Calculated properties

[LDA] hcp Ni (P63/mmc), (0001) surface, 18.1 Å film (remark: doubtful: it includes the strain energy of another functional's geometry): surface energy = 2.43 J m-2 [expt.: Ni (Fm-3m): mean surface energy 2.28 J/m² (solid-vapor surface)]